Formula & Symmetry & System & Functional & Remark & Result \\
\hline
TiNiGeSi & Pmn21, orthorhombic & +2.25% shear, axes [001] and [100] & PET-OMAD-S (machine-learned potential) & - & strain-induced change in total energy 0.754 meV atom⁻¹; shearing stress (τ) 0.885 GPa \\
intermetallic MnFe2Ni5 & C222, orthorhombic & +3% equibiaxial strain in (001), other strain components zero & MACE-MPA-0 (machine-learned potential) & - & strain-induced change in total energy 24.55 meV atom⁻¹; average in-plane stress (tensile positive) 10.64 GPa \\
WMo3S8 (tungsten molybdenum sulfide) & Imm2, orthorhombic & ε_biax = -1.5% in the (010) plane & optB86b-vdW & doubtful: it includes the strain energy of another functional's geometry & strain-induced change in total energy 13.23 meV atom⁻¹ \\
TaWC2 (tantalum tungsten carbide) & C2/m, monoclinic & +1.5% shear, axes [001] and [010] & MACE-MPA-0 (machine-learned potential) & - & strain-induced change in total energy 0.947 meV atom⁻¹; shearing stress (τ) 1.873 GPa \\
In2PAs & I-42d & +2.4% biaxial strain in the (100) plane & PET-MAD-S 1.6+D3(BJ) (machine-learned potential) & - & strain-induced change in total energy 6.846 meV atom⁻¹; average in-plane stress (tensile positive) 1.710 GPa \\
HfV2H4 (hafnium vanadium hydride) & I41/a, tetragonal & ε_biax = -1% in the (100) plane & MACE-MPA-0 (machine-learned potential) & - & strain-induced change in total energy 1.368 meV atom⁻¹; average in-plane stress (tensile positive) -2.712 GPa \\
BaSrHfZrO6 & P4/nmm, tetragonal & +3% shear, axes [001] and [110] & SevenNet-0 (machine-learned potential) & - & strain-induced change in total energy -3.779 meV atom⁻¹; shearing stress (τ) 2.323 GPa \\
GaAl2PAs2 & P3m1, trigonal & ε_biax = +1% in the (0001) plane & WC & - & strain-induced change in total energy 2.234 meV atom⁻¹; average in-plane stress (tensile positive) 1.634 GPa \\
GaSc4Al2N7 (gallium scandium aluminum nitride) & I4mm, tetragonal & ε_biax = +2.25% in the (110) plane & PET-MAD-S 1.6+D3(BJ) (machine-learned potential) & - & strain-induced change in total energy 13.71 meV atom⁻¹; average in-plane stress (tensile positive) 9.082 GPa \\
L10 NiPd & P4/mmm & +3.6% shear strain between [100] and [001] & MEAM (force field) & - & strain-induced change in total energy 4.903 meV atom⁻¹; shearing stress (τ) 3.327 GPa \\
CuSbS2O8 & Pm, monoclinic & ε_biax = -1.6% in the (001) plane & DFT-PBEsol & - & strain-induced change in total energy 2.469 meV atom⁻¹; average in-plane stress (tensile positive) -1.538 GPa \\
LaTiFe4Si4 (lanthanum titanium iron silicide) & C2/m, monoclinic & uniaxial strain ∥ [010]: +3%, transverse dimensions constant & PET-OMat-S (machine-learned potential) & - & strain-induced change in total energy 9.088 meV atom⁻¹; stress along the uniaxial loading direction (positive for tension) 6.559 GPa \\
NaMo3Se3 (sodium molybdenum selenide) & P63/m, hexagonal & ε_biax = -1% in the (11-20) plane & SevenNet-0 (machine-learned potential) & - & strain-induced change in total energy 1.357 meV atom⁻¹; average in-plane stress (tensile positive) -1.012 GPa \\
Ga4Se3S & P3m1, trigonal & ε_biax = -1.2% in the (0001) plane & PBE+D3(BJ) & - & strain-induced change in total energy 2.764 meV atom⁻¹; average in-plane stress (tensile positive) -1.461 GPa \\
LiBiTeO6 & Imma, orthorhombic & ε_biax = +1.5% in the (001) plane & DFT-PBEsol & - & strain-induced change in total energy 3.719 meV atom⁻¹; average in-plane stress (tensile positive) 2.494 GPa \\
pyrophanite (manganese(II) titanate) & R-3, rhombohedral & +1% strain applied along the [0001] axis & rigid-ion Morse (force field) & - & strain-induced change in total energy 0.705 meV atom⁻¹; stress along the uniaxial loading direction (positive for tension) 2.032 GPa \\
Li6O2ClBr & P4/mmm & -1% biaxial strain in the (001) plane & DFT-PBEsol & - & strain-induced change in total energy 0.820 meV atom⁻¹; average in-plane stress (tensile positive) -1.126 GPa \\
Ge3Si & R3m, rhombohedral & ε_biax = -3% in the (10-10) plane & PET-OMAD-S (machine-learned potential) & - & strain-induced change in total energy 18.56 meV atom⁻¹; average in-plane stress (tensile positive) -4.612 GPa \\
HfZrC2 (hafnium zirconium carbide) & R-3m, rhombohedral & ε_biax = -1% in the (0001) plane & PET-MAD-S 1.6 (machine-learned potential) & - & strain-induced change in total energy 3.736 meV atom⁻¹; average in-plane stress (tensile positive) -4.715 GPa \\
Y2ScNbO7 (yttrium scandium niobium oxide) & Cm, monoclinic & ε_biax = +2.4% in the (010) plane & PET-OMAD-S (machine-learned potential) & - & strain-induced change in total energy 9.053 meV atom⁻¹; average in-plane stress (tensile positive) 3.894 GPa \\
SiGe & Pmna, orthorhombic & +3% shear, axes [100] and [010] & GFN1-xTB (tight binding) & - & strain-induced change in total energy 1.991 meV atom⁻¹; shearing stress (τ) 0.914 GPa \\
CuInGeSe4 & I-4, tetragonal & ε_biax = +2% in the (001) plane & DFT-r2SCAN & - & strain-induced change in total energy 2.151 meV atom⁻¹; average in-plane stress (tensile positive) 0.704 GPa \\
Ba3SrNb2O9 & P63/mmc & +0.75% uniaxial strain along [1-100] & PET-OMat-S (machine-learned potential) & - & strain-induced change in total energy 0.358 meV atom⁻¹; stress along the uniaxial loading direction (positive for tension) 0.867 GPa \\
edgarbaileyite (Hg6Si2O7) & - & +2% equibiaxial strain in (010), other strain components zero & DFT-PBEsol & doubtful & strain-induced change in total energy 10.09 meV atom⁻¹ \\